Crystal	Space group	Case	Method	Remark	Result
beta-Ga2O3	-	Zr_Ga-Zn_Ga associate, charge +1, spin 1/2, on the Ga site with 4 O at a mean 1.84 Å and the Ga site with 6 O at a mean 2.00 Å, about C1 symmetry, nucleus: Ga with 4 O at 1.81 to 1.90 Å, 1.9 Å from the atom with the most spin	PBEsol on HSE06 geometries	-	quadrupole coupling eQVzz/h of ⁶⁹Ga 24.2 MHz; net spin on the atom (in its Voronoi cell) -0.003 electrons
cubic ordered ZnSe0.25S0.75	#215	Mg_i center, an ordered alloy	DD-RSH-CAM	a lower state may be missing; the guest may have taken a host atom's site; a further charge may be stable; this method missed its lab check	lowest stable charge 0.00 e
reactant complex of the gas-phase abstraction Ir(EtCp)(CO)2 + H → Ir(cyclo[C(CH2CH2)CHCHCHCH])(CO)2 + H2	-	doublet	ωB97M-V//ωB97X-D3(BJ)	not checked against measurements	enthalpy at 298 K relative to the separated reactants -108.0 kJ/mol
theta-Al2O3	#12	H_i-F_O associate, charge -1, spin 1/2, on the O site with 3 Al at a mean 1.83 Å, about C1 symmetry, nucleus: Al with 3 O at 1.76 to 1.80 Å and 1 F at 1.93 Å, with the most spin	DFT-HSE06	this charge is never the stable one; the isotropic part lacks core polarization	principal ²⁷Al hyperfine value (smallest in size) 641 MHz; principal ²⁷Al hyperfine value (middle in size) 644 MHz; principal ²⁷Al hyperfine value (largest in size) 729 MHz
WF6 on unpassivated GaP(110)	-	coverage 0.80 per nm², intact	HSE06-D3//r²SCAN+rVV10	the same calculation in r2SCAN+rVV10 missed its lab check	adsorption energy (negative if bound) -0.76 eV
bare AlN(10-10)	-	etch step SF6(g) → 3 F (each on 1 Al) + SF3 (on 1 N) (SF6 breaking its S-F bond), 0.93 nm² cell	HSE06-D3(BJ)//r²SCAN+rVV10	its electronic state is in doubt	theoretical gap of the thin slab with its surface states (at the transition state) 0.87 eV
clean m-ZrO2(-111)	-	I atom (bonded to Zr of the surface) of intact adsorbed SiH2I2, coverage 0.75 per nm²	r²SCAN on r²SCAN+rVV10 geometries	partly dissociated, with a bond stretched by over 18%; at best metastable, as a reacted form is lower	Bader charge of I (ground state) -0.60 e; Bader charge of I (with the core hole, counting its charge) 0.07 e; adsorbate's gain of Bader electrons with the core hole (which overstates the charge transfer) 0.25
wurtzite GaN	P63mc	La on Ga's site, charge +1, 1 unpaired electron, no free-carrier scattering, averaged over directions	HSE06 (partly with r²SCAN force constants) + T-matrix and Boltzmann transport	the same calculation in r2SCAN missed its lab check on dopants that give free carriers; the defect's scattering is probably a little low; leaves out scattering by the defect's spin or reorientation; rough, as its electronic state depends on the k-points	threshold defect concentration (lowering the lattice thermal conductivity at 300 K by 10%) 1.6e+18 cm⁻³; threshold defect concentration (lowering the lattice thermal conductivity at 300 K by 50%) 3.3e+19 cm⁻³